Calculated properties

Q: What does HSE06 give for the (100) ordered CdS0.2Se0.8 surface [No. 82] (14.3 Å thick film)?
A: The calculated band gap is 1.4 eV.

Q: What does r2SCAN give for the (0001) Au3 Bi3 Sn1 surface [No. 148] (11.3 Å thick film)?
A: The calculated band gap is 0.0 eV.